Computed values

amorphous form of InGaZnO₄, O atom (bonded to 1 In, 1 Ga and 2 Zn; 3.46 Å from the defect) at an O vacancy holding one H (charge -1; as H on metal; the missing O was bonded to 2 In, 1 Ga and 1 Zn; nearest metals In at 1.6 Å, In at 2.0 Å, Zn at 2.2 Å, Ga at 3.3 Å and Ga at 3.4 Å) / LAK on r²SCAN geometries (remark: such values missed their lab check; a learned potential made the glass; metals trap two of the electrons, and in HSE06 such forms are almost never as stable as charge +1) / nuclear quadrupole coupling constant C_Q of ¹⁷O -3.73 MHz
the reaction CH3C(CH2)OH* → CH3C(CH)OH* + H* on Si-terminated MnP-type RhSi(011) (axes b < a < c) / rev-vdW-DF2 (remark: not checked against measurements) / ΔE_rxn (species adsorbed separately) 0.03 eV
adsorbate-free monoclinic WO₃(001) surface, ordered monolayer of the carboxylic acid C19H38O2 (R-COOH → RCOO* + H*, R = octadecyl, H* on a surface anion), molecular coverage 1.84 nm⁻², 1 per periodic cell / rev-vdW-DF2 (remark: protons moved, so the layer isn't quite the equation's product) / number of gauche dihedrals in the tail chains 0 per cell / average number of bonds between adsorbate and surface, Nb 1 per molecule / O_ads–W_surf bond distance 2.18 Å
elementary step Mo(C₆H₆)₂* → Mo(C₆H₆)* + C₆H₆* on Mo(110) in the presence of 1.1 preadsorbed C₆H₆ per nm², 1.75 nm² of surface per periodic cell / r²SCAN+rVV10//rev-vdW-DF2 (remark: the same calculation in rev-vdW-DF2 missed its lab check on clean surfaces' barriers; the barrier may be too high, as the path starts above the reactants' lowest state; a lower path, on which other bonds change too, may exist; the path may rise further; any barrier to entering the layer is left out; only an estimate, as no saddle converged) / saddle-point energy with respect to the gaseous reactant -0.45 eV
(101) face of alpha-cristobalite SiO₂ carrying 4.9 hydroxyls per square nanometre as single silanols, Mo atom (in C8H19MoN2O; bonded to 2 N and O, and to O of the surface) of the adsorbed product of the step O-Mo(NtBu)2(NMe2)* + H2O → O-Mo(NtBu)2(OH)* + HNMe2 (earlier: Mo(NtBu)2(NMe2)2 binds at O-H and loses NMe2 as HNMe2), 0.61 nm⁻² coverage / r²SCAN+rVV10 (remark: the product may have lower forms) / length of the shortest molybdenum–nitrogen bond 1.72 Å / longest Mo–N bond 1.75 Å / Mo-O bond distance 1.95 Å / Mo–O bond length to the surface 1.91 Å / Δz above the uppermost heavy atom of the adsorbate-free surface 1.2 Å
SiGe (space group F-43m) doped with 8.7×10²⁰ cm⁻³ Sb occupying 3.7% of the Si sublattice, chemically ordered alloy, periodic neutral impurities, r2SCAN lattice of the undoped host, spin-orbit coupling neglected / LAK on r²SCAN geometries (remark: the same calculation in HSE06 missed its lab check) / optical effective mass m*_opt from rigidly filling the undoped host's conduction band with as many electrons 0.385 mₑ / bare plasma frequency ωp of the pristine host under rigid-band n-type doping to the same carrier density 1.76 eV
amorphous oxide with a metal composition of In:Ga:Zn = 1:1:2, O atom (bonded to 1 Ga and 2 Zn; 3.68 Å from the defect) at an O vacancy (charge +2; the missing O was bonded to 2 In and 1 Ga; nearest metals In at 2.2 Å, Ga at 2.5 Å, In at 2.5 Å, Zn at 3.4 Å and In at 3.9 Å) / HSE06 on r²SCAN geometries (remark: such values missed their lab check; a learned potential made the glass; includes a lasting rearrangement of the glass) / nuclear quadrupole coupling constant C_Q of ¹⁷O 4.92 MHz
Ru(0001), with a full layer of H in fcc hollows, recoil ejection of H from the surface, outermost H atom with 3 H-Ru bonds to the surface, recoil along the outward surface normal, 1.01 nm² cell, 0 K / PBEsol on r²SCAN geometries (remark: the same calculation in r2SCAN missed its lab check on differences between elements' cohesive energies) / unrelaxed removal energy of neutral H (all atoms fixed) 3.06 eV